DFT results

With PBEsol, we obtain for yttrium indate [R3c] an elastic constant C33 of 175.3 GPa, an elastic constant C44 of 57.70 GPa, a Poisson's ratio (Hill average) of 0.331, a longitudinal speed of sound in a polycrystal of 6.032 km/s, a transverse speed of sound in a polycrystal of 3.032 km/s and an elastic Debye temperature of 425.2 K.
Calculations on Li₂LuInO₄ [I4̄m2] with r²SCAN yield an elastic constant C33 of 75.03 GPa and an elastic constant C44 of 74.70 GPa.
Calculations on AlInN₂ [P3m1] (on the lattice of AlGaN2) with PBEsol yield an elastic constant C33 of 483.1 GPa, an elastic constant C44 of 33.14 GPa, a Poisson's ratio (Hill average) of 0.421, a longitudinal speed of sound in a polycrystal of 7.645 km/s, a transverse speed of sound in a polycrystal of 2.830 km/s and an elastic Debye temperature of 431.2 K.
With PBE, we obtain for ScGa2AlO6 [R3] (on the lattice of ScIn2AlO6) an elastic constant C33 of 177.1 GPa, an elastic constant C44 of 56.60 GPa, a Poisson's ratio (Hill average) of 0.313, a longitudinal speed of sound in a polycrystal of 6.420 km/s, a transverse speed of sound in a polycrystal of 3.350 km/s and an elastic Debye temperature of 491.8 K.
With PBEsol, we obtain for Ga₃As₂Sb [P3m1] (on the lattice of In3As2Sb) an elastic constant C33 of 57.45 GPa, an elastic constant C44 of 24.47 GPa, a Poisson's ratio (Hill average) of 0.034, a longitudinal speed of sound in a polycrystal of 3.456 km/s, a transverse speed of sound in a polycrystal of 2.400 km/s and an elastic Debye temperature of 249.0 K.
With PBEsol, we obtain for YGaN₂ [P3m1] an elastic constant C33 of 179.5 GPa, an elastic constant C44 of 30.04 GPa, a Poisson's ratio (Hill average) of 0.368, a longitudinal speed of sound in a polycrystal of 5.804 km/s, a transverse speed of sound in a polycrystal of 2.650 km/s and an elastic Debye temperature of 363.6 K.
Calculations on ZrWTe₈ [P422] with PBE yield an elastic constant C33 of 75.42 GPa and an elastic constant C44 of 11.89 GPa.
With PBE, we obtain for Cd2SeTe [P3m1] an elastic constant C33 of 66.62 GPa and an elastic constant C44 of 11.47 GPa.